r2SCAN+rVV10 with HSE06 band edges gives a vacant Se site (Va_Se) in SrTeSe3 [Pnma, #62] (site 4c at 0.47 0.25 0.12, in the growth that favours it most) (remark: further charges may be stable) a midgap formation energy of 0.69 eV.
r2SCAN+rVV10 with HSE06 band edges predicts that a vacant Tb site (Va_Tb) in CsTbZnSe3 [Cmcm, #63] (in the growth that favours it most) (remark: further charges may be stable) has a midgap formation energy of 1.27 eV.